Computed values

crystal  case  method  remark  result
Sr4Ti3O10 in the Ruddlesden-Popper structure with 1 substitutional Pb on the Sr sublattice per 2-formula-unit cell  stress-free, space group P1, the ideal Ruddlesden-Popper cell's axes a ≤ b, single domain at 0 K and fixed strain  PBEsol  the same calculation in r2SCAN+rVV10 missed its lab check; the cell is polar, so this may be a frozen ferroelectric's response  dielectric constant along a between fields of ±1 MV/cm 185; P(1 MV/cm) − P(0) along a in the stiffer sense 15.47 μC cm⁻²; energy-storage density W at E = 1 MV/cm (E ∥ a, stiffer sense) 5.51 J/cm³; induced polarization along the a axis at 1 MV/cm for the softer field polarity 17.05 μC cm⁻²; stored energy density at 1 MV/cm along a (softer field polarity) 5.73 J/cm³
perovskite CaTiO3 with 1 Na for Ca and 1 Ta for Ti in 8 formula units  one quasi-random cell, stress-free, space group P1, pseudocubic axes a ≤ b ≤ c, single domain at 0 K and fixed strain  r²SCAN+rVV10 with PBEsol's Born charges and ε∞  this method missed its lab check; the perovskite cell's tilts and polarity may come from its cation order; the cell is polar, so this may be a frozen ferroelectric's response; r2SCAN+rVV10 overestimates undoped CaTiO3's permittivity  effective dielectric constant along the b axis over a ±1 MV/cm field range 155; polarization change ΔP along b under a field of 1 MV/cm applied in the stiffer sense 11.96 μC cm⁻²; energy storage density at 1 MV/cm along b, in the stiffer direction 4.57 J/cm³
rutile TiO2 with 3 Ti replaced by Sb and 1 by Li in a supercell of 16 formula units  lowest in energy of the configurations sampled, zero-stress C2 structure, undistorted rutile axes a ≤ b, monodomain at 0 K with strain held fixed  r²SCAN+rVV10 with PBEsol's Born charges and ε∞  this method missed its lab check; the rutile cell can't hold a distortion that may lower it; undoped rutile TiO2 comes out much too soft  effective dielectric constant along the b axis over a ±1 MV/cm field range 93.9; ΔPb from 0 to 1 MV/cm (E ∥ b) 8.23 μC cm⁻²; energy-storage density W at E = 1 MV/cm (E ∥ b) 3.64 J/cm³
perovskite BaTiO3 with 1 La for Ba and 1 K for Ba in 8 formula units  lowest arrangement found, stress-free, space group Cm, pseudocubic axes a ≤ b ≤ c, single domain at 0 K and fixed strain  r²SCAN+rVV10 with PBEsol's Born charges and ε∞  this method missed its lab check; seems to include a switch that may be irreversible; the cell is polar, so this may be a frozen ferroelectric's response  effective dielectric constant along the b axis over a ±1 MV/cm field range 280; polarization change ΔP along b under a field of 1 MV/cm applied in the stiffer sense 5.50 μC cm⁻²; energy storage density at 1 MV/cm along b, in the stiffer direction 2.57 J/cm³; field-induced polarization at 1 MV/cm along b in the softer sense 43.87 μC cm⁻²; charged energy density for a b-axis field of 1 MV/cm with the dielectrically softer polarity 4.94 J/cm³
W-substituted BaZrO3 perovskite (1 W replacing Zr, 1 Ba vacancy, 8-f.u. cell)  lowest-energy configuration found, zero stress, SG R3m, pseudocubic a ≤ b ≤ c, single-domain, 0 K, strain held fixed  LDA  not checked against measurements  εr along c between E = −1 and +1 MV/cm 46.2; field-induced polarisation along c at 1 MV/cm, stiffer sense 3.66 μC cm⁻²; energy storage density at 1 MV/cm in the stiffer direction along the c axis 1.82 J/cm³; induced polarization at 1 MV/cm in the softer direction along the c axis 4.34 μC cm⁻²; stored energy density at 1 MV/cm along c (softer field polarity) 2.26 J/cm³
perovskite CaTiO3:Nd,Al (6 Nd_Ca + 6 Al_Ti per 8 f.u.)  one SQS cell, fully relaxed to zero stress, Pm symmetry, pseudocubic axes with a ≤ b ≤ c, single domain at 0 K, constant strain  r²SCAN+rVV10 with PBEsol's Born charges and ε∞  not checked against measurements; r2SCAN+rVV10 overestimates undoped CaTiO3's permittivity  dielectric constant along a between fields of ±1 MV/cm 31.0; dielectric polarisation induced along a by a 1 MV cm⁻¹ field 2.65 μC cm⁻²; energy storage density (ESD) for a field of 1 MV/cm parallel to a 1.32 J/cm³
8-formula-unit BaZrO3 perovskite supercell with 1 Ge substituted for Zr  C2/m symmetry, cell clamped at its zero-stress size and shape, pseudocubic a ≤ b ≤ c, single domain, T = 0 K  LDA  not checked against measurements; its symmetry isn't settled  εr along c between E = −1 and +1 MV/cm 45.3; field-induced polarization at 1 MV/cm along the c axis 3.92 μC cm⁻²; energy storage density at 1 MV/cm along c 1.97 J/cm³
anatase TiO2 with 4 Zn for Ti and 8 Sb for Ti in 12 formula units  lowest arrangement found, stress-free, space group Cm, the ideal anatase cell's axes a ≤ b, single domain at 0 K and fixed strain  LDA  the same calculation in r2SCAN+rVV10 missed its lab check; the gap is narrow, which makes responses unsure  effective dielectric constant along the b axis over a ±1 MV/cm field range 11.5; ΔPb from 0 to 1 MV/cm (E ∥ b) 0.93 μC cm⁻²; energy-storage density W at E = 1 MV/cm (E ∥ b) 0.46 J/cm³